ZnCdO2(010) surface [Pna2_1, orthorhombic], thickness t = 6.9 Å / HSE06 / calculated Eg^dir: 2.285 eV
Bi3Ca5O [Fmmm, orthorhombic], tungsten atom occupying a bismuth lattice site (W_Bi) (9-fold site), substitution level 1/12 / r2SCAN / electronic DOS in a window of about ±0.4 eV centered on the Fermi energy: 0.355 states/eV per atom